Mg/Zr co-substituted wurtzite GaN with cation-site fractions of 8.33% Mg and 8.33% Zr, (0001) thin film under 0% biaxial strain, one quasirandom Ga$_{40}$Mg$_{4}$Zr$_{4}$N$_{48}$ supercell / r²SCAN+rVV10 / mean Born effective charge of Ga (perpendicular to c): 2.66 e / mean Born effective charge of Ga (along c): 2.79 e / mean Born effective charge of Mg (perpendicular to c): 1.87 e / mean Born effective charge of Mg (along c): 2.09 e / mean Born effective charge of Zr (perpendicular to c): 3.83 e / mean Born effective charge of Zr (along c): 4.27 e
wurtzite GaN with substitutional Zn (2.08% of cations) and substitutional O (2.08% of anions), fully relaxed Ga$_{47}$ZnN$_{47}$O supercell, one special quasi-random structure / r²SCAN+rVV10 / mean Born effective charge of Ga (perpendicular to c): 2.64 e / mean Born effective charge of Ga (along c): 2.77 e / mean Born effective charge of Zn (perpendicular to c): 1.89 e / mean Born effective charge of Zn (along c): 2.08 e / mean Born effective charge of N (perpendicular to c): -2.62 e / mean Born effective charge of N (along c): -2.75 e
wurtzite GaN doped with 4.17% Sc on the cation sites, fully relaxed Ga$_{46}$Sc$_{2}$N$_{48}$ supercell, one special quasi-random structure / r²SCAN+rVV10 / mean Born effective charge of Ga (perpendicular to c): 2.64 e / mean Born effective charge of Ga (along c): 2.77 e / mean Born effective charge of Sc (perpendicular to c): 2.98 e / mean Born effective charge of Sc (along c): 3.23 e / mean Born effective charge of N (perpendicular to c): -2.66 e / mean Born effective charge of N (along c): -2.79 e
Hf$_{0.5}$Zr$_{0.5}$O$_{2}$ in the tetragonal P42/nmc structure with Ga replacing 6.25% of the cations, charge-balanced by vacancies on 1.56% of the O sites, in-plane lattice fixed to the polar phase's (111) plane at -3% biaxial strain, most stable orientation of this phase, one Hf$_{15}$Zr$_{15}$Ga$_{2}$O$_{63}$ special quasirandom structure / r²SCAN+rVV10 (remark: the tetragonal cell is distorted, and is tetragonal only on average) / mean Born effective charge of Ga: 3.37 e / mean Born effective charge of Hf: 5.10 e / mean Born effective charge of Zr: 5.21 e / mean Born effective charge of O: -2.56 e
GaN (wurtzite), Si content 18.8% of cation sites, compensating cation vacancies 6.25% of cation sites, fully relaxed Ga$_{36}$Si$_{9}$N$_{48}$ supercell, one special quasi-random structure / r²SCAN+rVV10 / mean Born effective charge of Ga (perpendicular to c): 2.65 e / mean Born effective charge of Ga (along c): 2.79 e / mean Born effective charge of Si (perpendicular to c): 3.15 e / mean Born effective charge of Si (along c): 3.18 e / mean Born effective charge of N (perpendicular to c): -2.58 e / mean Born effective charge of N (along c): -2.69 e
wurtzite GaN with 18.8% Zn on the cation sublattice compensated by V_N on 6.25% of N sites, fully relaxed Ga$_{39}$Zn$_{9}$N$_{45}$ supercell, one special quasi-random structure / r²SCAN+rVV10 / mean Born effective charge of Ga (perpendicular to c): 2.60 e / mean Born effective charge of Ga (along c): 2.68 e / mean Born effective charge of Zn (perpendicular to c): 1.64 e / mean Born effective charge of Zn (along c): 1.93 e / mean Born effective charge of N (perpendicular to c): -2.58 e / mean Born effective charge of N (along c): -2.70 e
wurtzite GaN doped with 4.17% B on the cation sites, (0001) thin film under +2% biaxial strain, one quasirandom Ga$_{46}$B$_{2}$N$_{48}$ supercell / r²SCAN+rVV10 / mean Born effective charge of Ga (perpendicular to c): 2.66 e / mean Born effective charge of Ga (along c): 2.78 e / mean Born effective charge of B (perpendicular to c): 2.45 e / mean Born effective charge of B (along c): 2.36 e / mean Born effective charge of N (perpendicular to c): -2.65 e / mean Born effective charge of N (along c): -2.76 e
wurtzite GaN doped with 4.17% B on the cation sites, fully relaxed Ga$_{46}$B$_{2}$N$_{48}$ supercell, one special quasi-random structure / r²SCAN+rVV10 / mean Born effective charge of Ga (perpendicular to c): 2.63 e / mean Born effective charge of Ga (along c): 2.76 e / mean Born effective charge of B (perpendicular to c): 2.40 e / mean Born effective charge of B (along c): 2.41 e / mean Born effective charge of N (perpendicular to c): -2.62 e / mean Born effective charge of N (along c): -2.75 e